When monoclinic AlYSe$_{3}$ [#6] is calculated with G0W0 with spin-orbit coupling, the theoretical electronic band gap is 3.01 eV.
When the (0001) surface of Ta2GeC [P63/mmc] is calculated with RPA, on RPBE's structures, the CO adsorption energy (RPA) is -1.81 eV.
When a (130)-oriented surface of orthorhombic PtMg$_{2}$Y [#63] is calculated with r2SCAN, the WF is 3.57 eV.
When CuMg8Al15O32 [R-3m] is calculated with PBE0 (remark: the magnetic order is undecided), the magnetic moment per atom is 0.04 μ_B/atom.
We ran r2SCAN on hexagonal BiZr$_{5}$ [#189] (remark: the magnetic order is undecided) and found that its magnetic moment per atom is 0.02 μ_B/atom.
When orthorhombic Sn$_{2}$Al$_{10}$O$_{19}$ [#36] is calculated with HSE06, the V/N is 11.7 Å³/atom.
When monoclinic ZrNa$_{2}$Te$_{3}$ [#12] is calculated with HSE06, the theoretical smallest direct gap is 1.51 eV and the bandgap calculated with spin–orbit coupling (SOC) is 1.00 eV.
When orthorhombic HfY$_{3}$N$_{4}$ [#65] is calculated with r2SCAN, the magnetic moment per atom is 0.00 μ_B/atom.
When chalcopyrite ZnSiSb$_{2}$ is calculated with HSEsol, the V/N is 26.8 Å³/atom.
We ran r2SCAN+U on monoclinic FeNaAs$_{2}$O$_{7}$ [#5] and found that its theoretical smallest direct gap is 3.05 eV.
We ran r2SCAN+rVV10 on rhombohedral CuY$_{7}$I$_{12}$ [#148] and found that its formation enthalpy is -1.37 eV atom⁻¹.
When orthorhombic Sn$_{4}$CuCa$_{23}$O$_{32}$ [#38] is calculated with r2SCANh, the theoretical electronic band gap is 2.19 eV.